Crystal & Symmetry & System & Theory & Remark & Result \\
\hline
Ga replacing As near the interface between pseudomorphic Al$_{0.25}$Ga$_{0.75}$As and the GaAs(001) substrate & - & 0.9 Å into the GaAs from interface 1, at a site bonded to 4 Ga, Fermi level at the VBM of GaAs, against α-Ga and grey As & HSE06 & one site in one model; a hybrid's energy for a metal is a doubtful reference; not checked against measurements & E^f (q = -2) 3.78 eV \\
the reaction Hf(NH3)I4* → Hf(NH2)I4* + H* on Hf/N-terminated HfN(100) & - & - & harmonic transition-state theory on rev-vdW-DF2 & this method missed its lab check on barriers; a much lower path may exist & log10(k$_{f}$/s⁻¹) at 200 °C -4.4; log10(k$_{f}$/s⁻¹) at 300 °C -1.6; log10(k$_{f}$/s⁻¹) at 400 °C 0.5; log10 of the reverse rate constant in s⁻¹ at 300 °C, per site at unit coverages -6.1 \\
Cl-covered Ta(110) (3.3 Cl atoms per nm² on the terrace) & - & etch step *TaOCl + *Cl → TaOCl2(g) (the Ta is an adatom, and takes Cl from the terrace), 1.23 nm² cell & r2SCAN+rVV10 & the open-shell product is less sure & ZPE(separated products) − ZPE(reactants) -0.03 eV \\
Rh_4/θ-TaN(0001):NH (1 ML, on the next N sites) & - & lowest form found, unreacted with the surface & r2SCAN+rVV10 & this method missed its lab check; the intact adatom is only metastable; rests on an intact structure that is metastable against reacting with the surface; the program warned about an electronic state; the slab's magnetism may be an artefact; an idealized termination & energy per atom to break the cluster up completely into isolated adatoms on the surface 1.17 eV \\
V_Si near the SiO$_{2}$/Si$_{0.75}$Ge$_{0.25}$(110) interface (Si$_{0.75}$Ge$_{0.25}$ pseudomorphic to Si) & - & 8.7 Å into the Si0.75Ge0.25 from interface 1, at a site bonded to 4 Si & r²SCAN & one site in one model; a nearby site is lower; a lower state of another sort isn't counted; not converged with the cell's size; the same calculation in HSE06 missed its lab check & effective Hubbard correlation energy U of the defect at charge +1 0.13 eV; effective Hubbard correlation energy U of the defect at charge 0 0.60 eV \\
the reaction MoO2Cl2* → MoOCl2* + O* on Si-terminated tetragonal MoSi2(112) precovered with 6.5 CH3 per nm² & - & 1.24 nm² cell & RPBE//rev-vdW-DF2 & the layer has a lower arrangement that the search missed; the surface itself rearranges; the layer rearranges into a higher form than its reference, and a lower one may exist; may include a further rebuilding of the surface & apparent activation energy relative to the gas-phase reactant 0.55 eV; ΔE$_{a}$,app (covered − clean), with gas-phase reference states 1.43 eV \\
amorphous indium-gallium oxide (1:1 In:Ga) & - & O atom (neighbours Ga at 1.92 Å (which has 5 O), In at 2.11 Å (5 O), In at 2.23 Å (6 O), In at 2.40 Å (4 O); 2.73 Å from the defect) at an O vacancy (charge 0; the missing O was bonded to 2 In and 1 Ga; nearest metals Ga at 1.6 Å, In at 2.0 Å, In at 2.3 Å, In at 3.6 Å and In at 3.7 Å) & r²SCAN & not checked against measurements; a learned potential made the glass; with the core hole its sign may differ & initial-state O 1s core-level shift (CLS) from the mean O binding energy in the defect-free film 0.80 eV; initial-state ΔBE(O 1s) vs. the same atom without the defect 0.23 eV \\
Sb substituting for Si at the coincidence interface of tetragonal MoSi$_{2}$(110) with N-terminated wurtzite AlN(000$\bar{1}$) & - & one solute atom per 0.71 nm², matched at 4:9 surface cells, rotated by 0.1°, AlN strained by -2.8% and -3.1% & RPBE & the same calculation in r2SCAN missed its lab check; an idealized interface, with no sites tried inside the AlN; may depend strongly on the coverage; the conductor would break within itself first; the fracture surfaces are metastable; includes a transfer of charge that parted faces wouldn't have & Rice-Wang strengthening energy per solute atom (positive = strengthening, negative = embrittling), solute remaining on the AlN surface -4.25 eV \\
H diffusion along the Σ9 (114)[1$\bar{1}$0] symmetric tilt grain boundary in bcc W & - & - & r²SCAN & this method missed its lab check & Q along [1$\bar{1}$0] (formation + migration) 0.24 eV; Q along [22$\bar{1}$] (formation + migration) 1.12 eV; activation energy in the easiest direction minus the bulk value 0.02 eV; ΔQ + E$_{seg}$ for the direction of lowest activation energy, with ΔQ = Q$_{gb}$ − Q$_{bulk}$ -1.05 eV \\
B-O bond breaking in the BSG model anion [B(OH)$_{3}$-OSiH$_{3}$]⁻ by HF in aqueous solution & - & 3 further explicit waters, etchant at 1 mol/L, dissociative path & r2SCAN-D4/SMD//B3LYP-D4 & this method missed its lab check & ΔG$_{RC}$ relative to isolated reactants (T = 25 °C) -4.0 kJ mol⁻¹; ΔG(TS1) relative to the separated reactants, B-O bond breaking, 25 °C 14.0 kJ mol⁻¹; intermediate-state free energy ΔG measured from the separate reactants at 25 °C (bond ruptured, nothing bound in its place) -32.2 kJ mol⁻¹; G(TS2) − ΣG(isolated reactants) for the B–F bond-forming step at 25 °C 4.5 kJ mol⁻¹; ΔG of the product complex vs. separated reactants (25 °C) -13.8 kJ mol⁻¹ \\
Ga1 N1 & - & substitutional B impurity at the Ga site adjacent to a substitutional Li impurity at the Ga site, charge -2, atom: Li with 4 N at 2.01 to 2.14 Å, part of the defect & r²SCAN & - & ground-state Bader charge of Li 0.84 e \\
Hf1 O2 & Pca2$_{1}$ & substitutional Sc impurity at the Hf site adjacent to a substitutional Ti impurity at the Hf site, charge 0, spin 1/2, about C1 symmetry, nucleus: Sc with 7 O at 2.05 to 2.38 Å, part of the defect, 2.38 Å from the atom with the most spin & DD-PBE0 on HSE06 geometries & a lower, rearranged state exists; the electron may be partly the host's own & net unpaired spin inside the atomic Voronoi polyhedron -0.006 electrons \\
amorphous indium gallium zinc oxide with an atomic ratio of In:Ga:Zn = 3:1:2 & - & Zn atom (bonded to 4 O; 3.01 Å from the defect) at two interstitial H from a split H2 (charge 0; as one H on metal and a hydroxyl; the metals nearest to either H are Zn at 1.6 Å, Zn at 1.9 Å, Ga at 2.3 Å, Zn at 2.5 Å and In at 2.7 Å) & r²SCAN & such values missed their lab check; a learned potential made the glass; includes a lasting rearrangement of the glass & ⁶⁷Zn quadrupole coupling constant (C_Q) -24.4 MHz; asymmetry parameter of the nuclear quadrupole interaction 0.69 \\
amorphous Ga-Zn oxide (Ga:Zn = 2:1) & - & Zn atom (bonded to 4 O; 3.46 Å from the defect) at interstitial H (charge -1; as a hydroxyl; nearest metals Zn at 2.3 Å, Ga at 2.5 Å, Ga at 3.1 Å, Zn at 3.4 Å and Ga at 3.4 Å) & r²SCAN & such values missed their lab check; a learned potential made the glass; metals trap two of the electrons & ⁶⁷Zn quadrupole coupling constant (C_Q) 12.5 MHz; asymmetry parameter of the nuclear quadrupole interaction 0.71 \\
short-circuited TiN(110)/Hf$_{0.5}$Zr$_{0.5}$O$_{2}$(001)/TiN(110) capacitor with a ferroelectric Pca2_1 film & - & 8 cation planes thick, ordered alloy, rock-salt TiN strained to fit the film, abrupt single-domain model, polarization counted from cubic fluorite & RPBE on r2SCAN+rVV10 geometries & not checked against measurements & out-of-plane E-field in the film (negative if depolarizing) -7.4 MV/cm \\
clean GaAs(110) & - & reaction AsH3(g) → AsH2* + H* (dissociative adsorption; AsH2 goes to the Ga atom and H to the As atom) at two top atoms that face each other across a trough (bare Ga and bare As), 1.35 nm² cell & transition-state theory on RPBE//r2SCAN+rVV10 & r2SCAN+rVV10 missed its lab check on barriers & log10 of the gas-surface reaction rate in s⁻¹ per free site at a reactant gas pressure of 1 Torr and 400 °C -1.1; log10 of the gas-surface reaction rate in s⁻¹ per free site at a reactant gas pressure of 1 Torr and 550 °C -0.4; log10 of the gas-surface reaction rate in s⁻¹ per free site at a reactant gas pressure of 1 Torr and 700 °C 0.1 \\
bixbyite In2O3 & Ia-3 & N on O's site next to Zn on In's site, charge +3, spin 1/2, on the In site with 6 O at a mean 2.19 Å, about C1 symmetry, nucleus: In with 5 O at 2.07 to 2.17 Å, 3.69 Å from the atom with the most spin & PBEsol on HSE06 geometries & - & net unpaired spin inside the atomic Voronoi polyhedron 0.002 electrons \\
Ge(111):H (1 H per top Ge) & - & etch step (*Ge)Ge(OH)3 + H2O(g) → *GeH + Ge(OH)4(g) (H2O breaking the last Ge-Ge back bond; once the site has reacted with 2 H2O), 1.25 nm² cell & HSE06-D3(BJ)//r2SCAN+rVV10 & r2SCAN+rVV10 missed its lab check on barriers; may include the relief of strain in an etched pit & transition-state energy relative to the adsorbed products 1.54 eV \\
clean NiO(100) & - & etch step SF4(g) → F (on 1 Ni) + SF3 (on 2 Ni and 1 O), with the surface's Ni-O parted (SF4 breaking its S-F bond), 1.38 nm² cell & HSE06-D3(BJ)//r2SCAN+rVV10 & not checked against measurements; no Hubbard U; the adsorbed state is a chemically bound adduct; the path starts from an adduct & ΔE$_{ads}$ before reaction (negative if bound) -0.83 eV \\
AlH(CH$_{3}$)I + HI → AlHI$_{2}$ + CH$_{4}$ TS (protolysis, gas phase) & - & singlet path & ωB97X-D3(BJ) & - & interatomic distance R(H-C) of the incipient bond 1.69 Å; Mayer bond index for the forming H-C bond 0.17 \\
reaction HI* → H* + I* on Ru(0001) precovered with 1.9 (Cp) per nm² & - & 1.59 nm² cell & harmonic transition-state theory on RPBE//rev-vdW-DF2 & - & log10(k$_{f}$/s⁻¹) at 200 °C 11.1; log10(k$_{f}$/s⁻¹) at 300 °C 11.4; log10(k$_{f}$/s⁻¹) at 400 °C 11.6; log10 of the reverse rate constant in s⁻¹ at 300 °C, per site at unit coverages -7.5 \\
amorphous GeS2 & - & one NH3 molecule, at one cell's lowest site, centred 2.81 Å from the nearest atom of the undisturbed glass, closest contact N to Ge 2.00 Å, at rest & r2SCAN+rVV10 & a learned potential made the glass; bonds of the glass change & QTAIM charge of the molecule 0.18 e; maximum bond length in the molecule 1.041 Å; largest single-atom displacement of the glass network 1.20 Å; distortion energy of the glass matrix 1.26 eV \\
(Mg, Zr)-codoped wurtzite AlN (25% and 25% of cation sites, respectively) with alternating doped and undoped basal planes & - & stress-free, Al24Mg12Zr12N48 cell & PBEsol & the same calculation in r2SCAN+rVV10 missed its lab check & ε$_{∞}$ perpendicular to c 5.94; ε$_{zz}$^∞ (z ∥ c) 6.17 \\
β-Si$_{3}$N$_{4}$(0001) surface with 6.0 NH$_{2}$ groups and 6.0 NH groups per nm² & - & etch step (*N)2(*NH)Si(OH) + H2O(g) + NH3(g) → (*N)2Si(OH)2···*NH2 + NH3(g) (H2O adding across the Si-N back bond (to *NH), with NH3 as the proton's relay), 1.50 nm² cell & HSE06-D3(BJ)//r2SCAN+rVV10 & not checked against measurements; a better way to the gas may need less & E$_{des}$ of the gaseous product 0.45 eV \\
bare Cu2O(111) & - & C atom (bonded to 2 H and 2 C; one of 2 alike) of intact adsorbed Ru(EtCp)2, coverage 0.81 per nm² & r2SCAN+rVV10 & another termination may be more stable; the surface is metastable, as it has a lower form & shortest C–H bond 1.09 Å; largest bonded C–H distance 1.10 Å; lower end of the C–C bond-length range 1.50 Å; d$_{max}$(C–C) 1.52 Å; z − z(top heavy atom of the adsorbate-free surface) 2.4 Å \\
a bilayer of H-MoSTe (Te-Mo-S from the bottom) on MoSe2 in AbA BcB stacking & - & sites lettered from the bottom, anions in capitals, strained to a common lattice & r2SCAN+rVV10 & not checked against measurements & vertical distance between the nearest atomic planes of adjacent layers 3.504 Å; dipole potential step (upper vacuum relative to lower vacuum) -1431.1 mV; wavenumber of the rigid-layer shear mode 14.3 1/cm; rigid-layer compressional mode frequency 27.6 1/cm; transferred electron density Δn (bottom layer → top layer) -3.59 ×10¹² cm⁻² \\
reaction [Pd(C$_{2}$H$_{3}$O$_{2}$)(H$_{2}$O)$_{3}$]⁺(aq) ⇌ [Pd(C$_{2}$H$_{3}$O$_{2}$)(OH)(H$_{2}$O)$_{2}$](aq) + H⁺(aq) & - & ligand, in any protonation state: acetate & ωB97M-V/SMD//B3LYP-D4 with 12 explicit outer waters & this method missed its lab check; the method's mean absolute error on like measurements is 1.6 log units & pK_a at 25 °C 4.8; Δ$_{r}$G° at 25 °C 27.7 kJ mol⁻¹ \\
amorphous indium gallium zinc oxide with an atomic ratio of In:Ga:Zn = 2:1:2 & - & O atom (bonded to 2 In, 1 Ga and 1 Zn; to 1 In, 1 Ga and 1 Zn without the defect; 2.45 Å from the defect) at an O vacancy holding one H (charge -1; as H on metal; the missing O was bonded to 2 In and 1 Ga; nearest metals Ga at 1.6 Å, In at 1.6 Å, In at 2.8 Å, Ga at 3.2 Å and Zn at 3.5 Å) & r²SCAN & not checked against measurements; a learned potential made the glass; it may ionize in a larger cell; metals trap two of the electrons, and in HSE06 such forms are almost never as stable as charge +1; without the cell's charged background, about 0.2 eV higher per unit of positive charge; with the core hole its sign may differ & initial-state O 1s core-level shift (CLS) from the mean O binding energy in the defect-free film 0.10 eV; initial-state ΔBE(O 1s) vs. the same atom without the defect 0.29 eV \\
gaseous SnH2(CO) & - & name: carbonyldihydridotin & ωB97M-V//ωB97X-D3(BJ) & not checked against measurements & AEA to a weakly bound anionic complex of fragments 0.83 eV; VDE (anion optimizes to a loose complex of fragments) 1.20 eV \\
Pca2₁ ZrO$_{2}$ with 6.25% Nd on cation sites, compensated by vacancies on 1.56% of O sites & - & (001) film at 0% biaxial strain, one quasi-random Zr30Nd2O63 cell & PBEsol & not checked against measurements & ⟨ε^S⟩, static relative permittivity 27.1; static dielectric constant normal to the film at fixed strain 29.6; mean high-frequency relative permittivity 5.45; clamped static relative permittivity along a (long axis) 22.9; ε$_{22}$^S (static) 28.9; polar-axis (c) static dielectric constant, strain-clamped 29.6 \\
C-type Y$_{2}$O$_{3}$ & - & substitutional Sb impurity at the Y site, charge -3, spin 1/2, on the Y site with 6 O at a mean 2.28 Å, about C2 symmetry, nucleus: Sb with 2 O at 2.15 to 2.16 Å, part of the defect and with the most spin & HSE06 & this charge is never the stable one; the isotropic part lacks core polarization & A(¹²¹Sb) principal value (smallest in magnitude) 380 MHz; antimony-121 hyperfine interaction tensor eigenvalue of second-largest magnitude -834 MHz; largest-magnitude principal value of the ¹²¹Sb hyperfine tensor -854 MHz \\
amorphous In-Ga-Zn oxide (In:Ga:Zn = 5:1:3) & - & O atom (neighbours Zn at 1.97 Å (which has 4 O), In at 2.18 Å (5 O), In at 2.20 Å (6 O), In at 2.25 Å (6 O)), defect-free, quenched sample 5 & r2SCAN ΔSCF & not checked against measurements; a learned potential made the glass & O 1s core-level binding energy shift relative to the O average in the defect-free film -0.19 eV \\